First-principles data

the Ca$_3$Pd(100) surface in Pnma, No. 62 (7.7 Å film) was studied in HSE, where its calculated band gap equals 0.00 eV.
CaPb4Te2Se3 in Cm was studied in GGA-PBEsol (remark: doubtful), where its hole mass (harmonic mean over directions) equals 0.226 m_e.
Within TM, YTlSSe in P6$_3$mc, No. 186 (remark: doubtful: it includes the strain energy of another functional's geometry) is found to have a formation energy of -1.50 eV per atom.
Within GGA-PBEsol, the (100) surface of Nb2CuSi2 in Immm (7.3 Å film) is found to have a density of states within about 0.2 eV of the Fermi level of 0.755 states/eV per atom.